formula	symmetry	functional	remark	result
Li3ErAs2	P-3m1, no. 164	DFT-r2SCAN	-	mean atomic volume 17.1 Å3/atom
DyCo2Si2	I4/mmm, no. 139	DFT-r2SCAN	-	ωp 4.04 eV; RMS Fermi velocity 4.60 ×10⁵ m/s; λ × ρ0 15.0 ×10⁻¹⁶ Ω m²; plasma frequency along the direction where it is lowest 3.44 eV; largest principal value of ωp 5.02 eV; best-axis ρλ 10.8 ×10⁻¹⁶ Ω m²
Rb2YGaCl6	R-3, no. 148	r²SCAN+rVV10	-	3p-projected electron count per Cl site in the occupied bands 5.5; barycentre of the filled part of the Cl 3p band referenced to the valence band edge Ev -2.46 eV
BSF	Amm2, no. 38	r²SCAN+rVV10	-	pressure coefficient of the band gap dE_g/dP -196 meV/GPa; calculated slope of Eg versus the natural logarithm of volume 2.42 eV; calculated slope of the minimum direct gap vs. ln(V/V0) 1.10 eV; bulk modulus (K) 12.3 GPa
BaCa2LaAu4	R-3m, no. 166	DFT-r2SCAN	-	calculated band gap Eg 0.00 eV
Ni3AuN	Cmmm, no. 65	DFT-r2SCAN	-	mean atomic volume 11.1 Å3/atom
CsSi3As3	Pbam	r²SCAN+rVV10 shifted to the HSE06 gap	-	calculated absorption edge offset above Eg 0.09 eV; direct optical absorption onset E_onset at 10 μm⁻¹ 2.56 eV; direct contribution to the absorption coefficient at 589 nm 1.5 per μm; ideal solar cell efficiency η (thickness L = 0.5 μm, direct absorption) 21.2 %
HfCu4Sn	F-43m, no. 216	DFT-r2SCAN	-	ε″ (interband, 3 eV) 11; ε″ (interband, 5 eV) 11
Mo2CrGe	P4_2/mmc, no. 131	DFT-r2SCAN	-	ε″ (interband, 0.5 eV) 78; ε″ (interband, 0.75 eV) 64; ε″ (interband, 1 eV) 42; ε″ (interband, 1.25 eV) 33; ε″ (interband, 1.5 eV) 31; ε″ (interband, 2 eV) 32
YZr5	Amm2, no. 38	DFT-r2SCAN	-	elastic constant C11 151 GPa; elastic constant C12 52.4 GPa; elastic constant C13 49.8 GPa; elastic constant C22 149 GPa; elastic constant C23 46.7 GPa; elastic constant C33 141 GPa
C8H8O4W	Aea2, no. 41	r²SCAN+rVV10	-	pressure coefficient of the band gap dE_g/dP -151 meV/GPa; calculated slope of Eg versus the natural logarithm of volume 1.51 eV; calculated slope of the minimum direct gap vs. ln(V/V0) 1.43 eV; bulk modulus (K) 9.9 GPa
Sc4IrPd2Sn	R-3m, no. 166	DFT-r2SCAN	-	partial DOS of Sc 3d states at EF per eV and Sc atom 0.60; partial DOS of Ir 5d states at EF per eV and Ir atom 0.20; partial DOS of Pd 4d states at EF per eV and Pd atom 0.21; partial DOS of Sn 5s states at EF per eV and Sn atom 0.029; partial DOS of Sn 5p states at EF per eV and Sn atom 0.18
NbVCu2Si4	P4mm, no. 99	DFT-r2SCAN	-	perceptual lightness L* 79; a* (CIELAB colour) -1; CIELAB yellow-blue coordinate b* 5; chroma C* 5
CmBO3	Pnma, no. 62	DFT-HSE06	-	calculated band gap Eg 5.74 eV
CaYPtCu	Amm2, no. 38	DFT-r2SCAN	-	calculated Eg^SOC 0.00 eV
NdHoH2Cl4	P-6m2	r²SCAN+rVV10	4f levels left out	formation energy relative to the convex hull 14 meV/atom; volumetric mass density 4.65 g cm⁻³
Y5Ru4Cu	P4/mmm, no. 123	DFT-r2SCAN	-	R at λ = 450 nm 37 %; R at λ = 550 nm 52 %; R at λ = 633 nm 49 %; R at λ = 650 nm 50 %
HfRh	Pnma, no. 62	DFT-r2SCAN	-	Vzz(Hf) 17.9 ×10²¹ V/m²; EFG asymmetry parameter η at the Hf site 0.06; absolute value of eQV_zz/h at the hafnium nucleus 1458 MHz; maximum hafnium nuclear quadrupole resonance (NQR) frequency 312 MHz; Vzz(Rh) -6.45 ×10²¹ V/m²; EFG asymmetry parameter η at the Rh site 0.49
Rb3Na(TeO3)2	P-3m1, no. 164	DFT-r2SCAN	-	electron band mass 1.10 m_e
ordered In2.5Ga0.5F4	I-4, no. 82	r²SCAN shifted to the HSE06 gap	-	direct optical absorption onset E_onset at 1 μm⁻¹ 3.17 eV; calculated absorption edge offset above Eg 0.06 eV; direct optical absorption onset E_onset at 10 μm⁻¹ 3.25 eV; direct contribution to the absorption coefficient at 589 nm 0.00 per μm; ideal solar cell efficiency η (thickness L = 0.5 μm, direct absorption) 2.9 %
ordered Ba0.5Ca0.5Sb2	Pm, no. 6	r²SCAN+rVV10	-	mean atomic volume 32.2 Å3/atom
KAgBiCl5	C2/c, no. 15	DFT-HSE06	-	calculated band gap Eg 3.89 eV
La2IrAgZn	P2_1/m, no. 11	DFT-r2SCAN	-	Vzz(Ag) 7.80 ×10²¹ V/m²; EFG asymmetry parameter η at the Ag site 0.44; Vzz(Zn) -6.29 ×10²¹ V/m²; EFG asymmetry parameter η at the Zn site 0.13; absolute value of eQV_zz/h at the zinc nucleus 18.6 MHz; maximum zinc nuclear quadrupole resonance (NQR) frequency 5.55 MHz
Rb4HgS3	Cc, no. 9	r²SCAN+rVV10	-	4p-projected electron count per Rb site in the occupied bands 6.0; barycentre of the filled part of the Rb 4p band referenced to the valence band edge Ev -10.57 eV; 5d-projected electron count per Hg site in the occupied bands 9.9; barycentre of the filled part of the Hg 5d band referenced to the valence band edge Ev -5.99 eV; 3p-projected electron count per S site in the occupied bands 5.3; barycentre of the filled part of the S 3p band referenced to the valence band edge Ev -0.71 eV
Co2ThPaO8	I-4m2	r²SCAN+U	-	m*_DOS (electrons) 11 m_e; effective conduction band density of states (300 K) 9.4e+20 cm^-3; CB1–CB2 separation within the CBM spin channel 0.32 eV; effective mass (holes) 4.9 m_e; mdh* 5.1 m_e; NV (300 K) 2.9e+20 cm^-3
SnVS2	R-3m, no. 166	DFT-r2SCAN	-	dNN(V–S) 2.40 angstrom; dNN(Sn–S) 2.77 angstrom
La4Ni3Pd	Pmm2, no. 25	DFT-r2SCAN	-	mean atomic volume 23.4 Å3/atom
LaZnPO	R-3m, no. 166	DFT-r2SCAN	-	formation energy relative to the convex hull 0.0 meV/atom; cohesive energy of the solid 5.00 eV atom⁻¹; volumetric mass density 5.64 g cm⁻³
SrAu2GaGe	P4/nmm, no. 129	DFT-r2SCAN	-	ε′(633 nm) -0.17; optical dielectric constant (imaginary part, 633 nm) 17
CaV5O7	P2_1/m, no. 11	r²SCAN+U	-	electron effective mass along [10−1] 1.7 m_e; electron effective mass along [010] 2.4 m_e
Ag7Zn4Al	C2/m, no. 12	DFT-r2SCAN	-	4d-projected electron count per Ag site in the occupied bands 9.8; normalized first moment of the occupied Ag 4d projected density of states about EF -5.35 eV; 3d-projected electron count per Zn site in the occupied bands 10; normalized first moment of the occupied Zn 3d projected density of states about EF -7.82 eV; 3p-projected electron count per Al site in the occupied bands 3.0; normalized first moment of the occupied Al 3p projected density of states about EF -3.64 eV
AgSb2Te3	Immm, no. 71	r²SCAN+rVV10	-	volume-normalized absorption cross section of a small nanosphere in water (400–700 nm) 9.5 μm²/μm³; volume-normalized absorption cross section of a small nanosphere in water (700–1350 nm) 2.0 μm²/μm³